First-principles data

When C replacing Si at the Ta-terminated WC-type TaN(0001)/C54 TiSi2(001) coincidence interface (1 solute per 1.38 nm², 7:19 surface-cell coincidence, twist 4.2°, TaN strain -1.2% and -1.8%, axes set so that a < b < c) is calculated with RPBE (remark: not checked against measurements; an idealized interface, with no sites tried inside the TaN), the segregation energy from its most stable form, off the lattice sites beside an empty Si site, in bulk TiSi2 (negative if bound) (most stable site) is -2.00 eV.